Computed values

Q: What does ωB97M-V/SMD//B3LYP-D4 with no outer waters and a literature proton hydration energy give for the aqueous speciation reaction [Sb(OH)3] + Cl⁻ + H⁺ = [SbCl(OH)2] + H2O (remark: not checked against measurements, and ωB97M-V/SMD's mean absolute error on binding constants is 8.1 log units)?
A: The log K at 25 °C is 5.9 and the Δ_rG° at 25 °C is -33.8 kJ mol⁻¹.

Q: What does LC-ωPBE-D3(BJ)/SMD//B3LYP-D4 with no outer waters and a literature proton hydration energy give for the aqueous equilibrium [TiO(H2O)5]²⁺ + NO3⁻ + H⁺ ⇌ [Ti(NO3)(OH)(H2O)4]²⁺ + H2O (ligand, in any protonation state: nitrate) (remark: not checked against measurements, and ωB97M-V/SMD's mean absolute error on binding constants is 8.1 log units)?
A: The log K at 25 °C is -8.0.